First-principles data

Crystal; Symmetry; Method; Remark; Result
tetragonal Y2SnN2; I4/mmm; GGA-PBEsol; doubtful; "free-carrier plasma energy in the c direction 1.700 eV; directionally averaged resistivity–mean free path product 24.03 10⁻¹⁶ Ω m²"
rhombohedral BaPdCuGa; R3m; r²SCAN; doubtful; "free-carrier plasma energy in the c direction 2.233 eV; ρ_0 × λ (∥ c) 39.26 10⁻¹⁶ Ω m²"